DFT results

r²SCAN+rVV10//rev-vdW-DF2 predicts that the surface reaction cyclo[C(CHC)CHCHCHCH](ads) → cyclo[C(CHC)CCHCHCH](ads) + H(ads) on Ir(111) (remark: not checked against measurements) has a reaction energy (each species adsorbed separately) of 0.48 eV.

r²SCAN+rVV10//rev-vdW-DF2 gives the reaction TiCl4* + SiI3* → TiCl3* + SiClI3* on Si-terminated C49-TiSi2(021) (axes a < c < b) (remark: this method puts whole depositions too far uphill; the surface itself rearranges; an adsorbate has partly split) a reaction energy (each species adsorbed separately) of -0.11 eV.

HSE06-D3(BJ)//r²SCAN+rVV10 gives the reaction O-H* + O-SiH3* → (O)2SiH2* + H2 (later ligand exchange; following O-H* + SiH3(NiPr2) → O-SiH3* + HNiPr2; the grafted Si is bonded to one O of the surface) on amorphous InGaZnO4 with 6.9 OH per nm² (1.16 nm² cell) (remark: not checked against measurements; may be largely strain; one patch of a glass that a learned potential made) a reaction energy (to the separated products) of -0.61 eV, a reaction energy (to the adsorbed products, before desorption) of -0.71 eV and a desorption energy of the gaseous product of 0.10 eV.

rev-vdW-DF2 predicts that the reaction CNH* → NH* + C* on Si-terminated tetragonal WSi2(112) (remark: not checked against measurements; the surface itself rearranges) has a reaction energy (each species adsorbed separately) of -0.34 eV.

rev-vdW-DF2//r²SCAN+rVV10 predicts that the reaction SiCl2(g) + H* → SiHCl2* (insertion in a surface bond) at a surface Si atom on H-terminated Si(001)-(2×1) with one subsurface P atom directly below the reaction site (2.36 nm² surface cell) (remark: not checked against measurements; other bonds change too) has a reaction energy (from the separated reactants to the product) of -1.71 eV.

HSE06-D3(BJ)//r²SCAN+rVV10 gives the reaction N-H* + SiMe3Cl → N-SiMe3* + HCl (SiMe3Cl = chlorotrimethylsilane) on amorphous Si3N4 with 4.3 NH2 and 4.3 NH per nm² (1.16 nm² cell) (remark: not checked against measurements; its edge-sharing tetrahedra may be unusually reactive; one patch of a glass that a learned potential made; the adsorbed by-product has given its proton to another atom; the slab has a lower form) a reaction energy (from the separated reactants to the adsorbed products) of -0.86 eV and a desorption energy of the gaseous product of 0.85 eV.

PBE0-D3(BJ) on r²SCAN+rVV10 geometries gives the reaction Si-Si + NH3 → Si-NH2 + H-Si of one molecule with one Si-Si bond in H$_{12}$Si$_{108}$ model of a-Si:H with 10% H (at one 2.48 Å bond picked for a low transition state, with the attacked Si bonded to 1 H and 3 Si, and the leaving Si to 4 Si at angles of 101°, 118° and 126° to the bond) (remark: the same calculation in r2SCAN+rVV10 missed its lab check on reaction energies; a learned potential made the glass; some cells of the glass have a lower form) a reaction energy (from the free gas and the empty glass, negative if favourable) of -0.67 eV.

HSE06-D3(BJ)//r²SCAN+rVV10 gives the reaction FC6H4NH2 → C6H5FN* + H* (by N-H scission, opening one of the surface's Si-O bonds) on a-SiO$_2$ with a surface OH coverage of 4.1 per nm² (1.45 nm² supercell) (remark: not checked against measurements; one patch of a glass that a learned potential made; the slab has a lower form) a reaction energy (from the separated reactants to the adsorbed products, with the surface annealed) of -0.47 eV.

HSE06-D3(BJ)//r²SCAN+rVV10 gives the reaction O-H* + SiMe2(NMe2)2 → O-SiMe2(NMe2)* + HNMe2 (SiMe2(NMe2)2 = bis(dimethylamino)dimethylsilane) on amorphous HfO2 with 6.7 OH per nm² (1.19 nm² cell) (remark: not checked against measurements; one patch of a glass that a learned potential made) a reaction energy (from the separated reactants to the adsorbed products) of -1.41 eV.

r²SCAN+rVV10//rev-vdW-DF2 gives *MoOBr$_3$ → *MoOBr$_2$ + *Br over Mo(110) (remark: this method puts whole depositions too far uphill) a reaction energy (each species adsorbed separately) of -0.11 eV.

r²SCAN+rVV10//rev-vdW-DF2 predicts that the transfer of one CH$_3$ group from adsorbed Al(Me-amd)(CH$_3$)$_2$ to the Al/Co-terminated CoAl(110) surface to leave adsorbed Al(Me-amd)(CH$_3$) (Me-amd: N,N'-dimethylacetamidinate) (remark: this method puts whole depositions too far uphill; a bond is so stretched that an adsorbate may be little more than its pieces; the slab's lower magnetic state isn't used) has a reaction energy (each species adsorbed separately) of -0.36 eV.

r²SCAN+rVV10 predicts that the etch step (*Si)2(*SiF)SiF → the surface without it + SiF2(g) (SiF2 leaving, with its neighbour's F; once the site has reacted with 1 F2) on clean Si(100)-p(2×2) with buckled dimers (1.18 nm² surface cell) (remark: this method missed its lab check on desorption; for the first to leave a perfect terrace; other bonds change too) has a reaction energy (to the separated products) of 4.77 eV.

rev-vdW-DF2//r²SCAN+rVV10 gives the reaction MoF6 → MoF5* + F* on bare cubic TaN(100), distorted (1.54 nm² cell) (remark: not checked against measurements; its electronic state is in doubt; the ideal slab's distortion is peculiar to this cell) a reaction energy (from the separated reactants to the adsorbed products) of -7.28 eV.

optB88-vdW//rev-vdW-DF2 gives HCN* dissociation to CH* + N* on Si-terminated RhSi(011), a MnP-type structure indexed with b < a < c (remark: not checked against measurements) a reaction energy (each species adsorbed separately) of 1.37 eV.

RPBE//rev-vdW-DF2 gives the reaction Al(N(CH3)2)(Cp)* → Al(N(CH3)2)* + (Cp)* on Al-terminated Al3Ta(110) (remark: this method puts whole depositions too far uphill) a reaction energy (each species adsorbed separately) of 0.51 eV.

RPBE//rev-vdW-DF2 gives the reaction N(CH3)3* → CH3N(CH2)CH3* + H* on Cu(111) (remark: not checked against measurements) a reaction energy (each species adsorbed separately) of 0.70 eV.

optB88-vdW//rev-vdW-DF2 predicts that *CH$_2$OH → *HCHO + *H over Ru(10$\bar{1}$1) (remark: not checked against measurements) has a reaction energy (each species adsorbed separately) of -0.81 eV.

optB88-vdW//r²SCAN+rVV10 gives the reaction MoOCl4 → MoOCl3* + Cl* at a full inhibitor layer of ethanol (bound by EtOH → C2H5O* + ½ H2; 6.7 per nm²) on bare TiN(100) (1.78 nm² cell) (remark: not checked against measurements; a product has no bond to the surface, and might desorb) a reaction energy (from the separated reactants to the adsorbed products) of -1.47 eV.

RPBE//rev-vdW-DF2 predicts that the reaction SiHOC(CH3)(CHC(CH3)(O))* → acac* + SiH* on Rh(211) (acac: acetylacetonate) (remark: not checked against measurements; a bond is so stretched that an adsorbate may be little more than its pieces) has a reaction energy (each species adsorbed separately) of -0.77 eV.

rev-vdW-DF2//r²SCAN+rVV10 gives the reaction Mo(PhEt)2 → C16H19Mo* + H* (by C-H scission; Mo(PhEt)2 = bis(ethylbenzene)molybdenum) at a full inhibitor layer of ethanol (bound by EtOH → C2H5O* + ½ H2; 6.7 per nm²), less one molecule per cell, on bare W(110) (1.48 nm² cell) (remark: not checked against measurements; the inhibitors move aside, over an unknown barrier; the reference layer relaxed to a lower form) a reaction energy (from the separated reactants to the adsorbed products) of 0.10 eV.

r²SCAN+rVV10//rev-vdW-DF2 predicts that the reaction Co(Cp)* → Co* + (Cp)* on Si-terminated CoSi2(111) precovered with 16.1 Si per nm² (surface cell area 1.12 nm²) (remark: this method puts whole depositions too far uphill) has a reaction energy (each species adsorbed separately) of 1.24 eV.

optB88-vdW//rev-vdW-DF2 predicts that MoO(NH$_2$)(OH)* → MoO(NH)(OH)* + H* on the Mo/N-terminated β-Mo$_2$N(001) surface (remark: this method puts whole depositions too far uphill) has a reaction energy (each species adsorbed separately) of 0.11 eV.

RPBE//r²SCAN+rVV10 gives the reaction Zn (adatom) + Ga (top layer) → Zn (top layer) + Ga (adatom) (an adatom's exchange into the top layer) on clean GaN(10-10) (1.32 nm² cell) (remark: not checked against measurements) a reaction energy of -0.15 eV.

RPBE//rev-vdW-DF2 predicts that the reaction TaCl$_5$* + Si* → TaCl$_4$* + SiCl* on Si-terminated TaSi$_2$(10$\bar{1}$2) (remark: this method puts whole depositions too far uphill) has a reaction energy (each species adsorbed separately) of -0.43 eV.

optB88-vdW//rev-vdW-DF2 gives the reaction Al(CH3)Cl2* → Al(CH3)Cl* + Cl* on Al-terminated RuAl(100) (remark: this method puts whole depositions too far uphill) a reaction energy (each species adsorbed separately) of 0.45 eV.

RPBE//rev-vdW-DF2 predicts that the elementary step Rh(CH$_3$)(PF$_3$)$_2$* + H* → Rh(PF$_3$)$_2$* + CH$_4$* on Al/Rh-terminated RhAl(110) (remark: this method puts whole depositions too far uphill) has a reaction energy (each species adsorbed separately) of -1.16 eV.

rev-vdW-DF2 predicts that the reaction CH3CCH* → CH2CCH* + H* on Al/Sc-terminated Al3Sc(111) (remark: not checked against measurements) has a reaction energy (each species adsorbed separately) of 0.27 eV.

optB88-vdW//r²SCAN+rVV10 gives the reaction MoF6 → MoF5* + F* on wurtzite-type CoO(0001) surface with a bridging OH coverage of 5.7 nm⁻² (model of the native oxide of Co) (1.40 nm² supercell) (remark: not checked against measurements; a structure isn't fully relaxed; other bonds change too; this method nearly closes the oxide's gap) a reaction energy (from the separated reactants to the adsorbed products, with the surface annealed) of -2.84 eV.

r²SCAN on r²SCAN+rVV10 geometries gives the reaction Si-H + HF → Si-F + H2 of one molecule with one Si-H bond in hydrogenated amorphous silicon carbonitride (SiCN:H) with 39% H (modelled as Si36N22C28H54) (at one 1.5 Å bond picked for a low product, with the attacked Si bonded to 1 H, 2 N and 1 C, and the leaving H to 1 Si) (remark: the same calculation in r2SCAN+rVV10 missed its lab check on reaction energies; the glass is a bond-switching model) a reaction energy (from the free gas and the empty glass, with the by-product removed to the gas, negative if favourable) of -1.59 eV.

optB88-vdW//rev-vdW-DF2 predicts that the PtSi(011) surface reaction cyclo[CCH$_2$CCHCHCHCHCH]* → cyclo[CCCH$_2$CCHCHCHCH]* + H* (silicon termination, unit cell with b < a < c) (remark: not checked against measurements) has a reaction energy (each species adsorbed separately) of 0.46 eV.

rev-vdW-DF2 on r²SCAN+rVV10 geometries predicts that the reaction Si-O + HBr → Si-Br + H-O of one molecule with one Si-O bond in amorphous Si2N2O (at one 1.62 Å bond picked for a low transition state, with the attacked Si bonded to 2 O and 2 N, and the leaving O to 2 Si at an angle of 120° to the bond) (remark: the same calculation in r2SCAN+rVV10 missed its lab check on reaction energies; a learned potential made the glass; the attacked bond doesn't fully break) has a reaction energy (from the free gas and the empty glass, negative if favourable) of 0.65 eV.

r²SCAN on r²SCAN+rVV10 geometries gives the reaction Si-O + NH3 → Si-NH2 + H-O of one molecule with one Si-O bond in carbon-bridged OSG (SiCOH) with bridging CH$_2$:O = 1:3 (model Si$_{32}$C$_{16}$O$_{48}$H$_{32}$) (attack on Si bonded to 2 O and 2 C, cleaving one typical 1.64 Å bond to O that bridges 2 Si at 131°) (remark: the same calculation in r2SCAN+rVV10 missed its lab check on reaction energies; the glass is a bond-switching model; other bonds change too) a reaction energy (from the free gas and the empty glass, negative if favourable) of 1.66 eV.